DFT results

- MoWS$_4$ (No. 187): GFN1-xTB (tight binding) (remark: doubtful: it relaxed to a cell whose proportions differ from the given one's by over 8%) volume per atom 17.3 Å³/atom
- Cd$_3$S$_2$Se (No. 164), +1.5% biaxial strain in (10$\bar{1}$0), no Poisson relaxation: PBE DOS at the Fermi level 0.078 states/eV per atom